Simulation summary

compound	case	theory	remark	result
non-crystalline SiO₂ with 4.1 surface OH groups per square nanometer	bis(ethylbenzene)molybdenum adsorbed on a full inhibitor layer of bis(dimethylamino)dimethylsilane (bound by SiMe2(NMe2)2 + H* → SiC4H12N* + C2H7N; 2.1 per nm²), simulation cell cross-section 1.45 nm²	r2SCAN+rVV10	one patch of a glass that a learned potential made; the slab has a lower form	minimum distance between hydrogen atoms of the molecule and hydrogen atoms of the inhibitors 2.15 Å; Δz of the precursor's Mo from the undisturbed layer's top heavy atom, positive above it 1.6 Å; net Bader charge on the adsorbed molecule 0.01 e
bare W(110)	bis(tert-butylimido)bis(dimethylamido)molybdenum adsorbed on a full inhibitor layer of ethanol (bound by EtOH → C2H5O* + ½ H2; 6.7 per nm²), 1.48 nm² cell	r2SCAN+rVV10	-	minimum distance between hydrogen atoms of the molecule and hydrogen atoms of the inhibitors 2.20 Å; Δz of the precursor's Mo from the undisturbed layer's top heavy atom, positive above it 3.7 Å; net Bader charge on the adsorbed molecule 0.01 e
pristine Mo(110)	bis(ethylbenzene)molybdenum adsorbed on a full inhibitor layer of butylphosphonic acid (bound by BuPO3H2 → PC4H10O3* + ½ H2; 5.9 per nm²), simulation cell cross-section 1.54 nm²	r2SCAN+rVV10	-	minimum distance between hydrogen atoms of the molecule and hydrogen atoms of the inhibitors 2.19 Å; Δz of the precursor's Mo from the undisturbed layer's top heavy atom, positive above it 3.9 Å; net Bader charge on the adsorbed molecule 0.01 e
pristine Ru(0001)	tetrakis(ethylmethylamido)hafnium adsorbed on a full inhibitor layer of butanethiol (bound by BuSH → C4H9S* + ½ H2; 5.7 per nm²), simulation cell cross-section 1.57 nm²	r2SCAN+rVV10	-	minimum distance between hydrogen atoms of the molecule and hydrogen atoms of the inhibitors 2.23 Å; Δz of the precursor's Hf from the undisturbed layer's top heavy atom, positive above it 4.1 Å; net Bader charge on the adsorbed molecule 0.01 e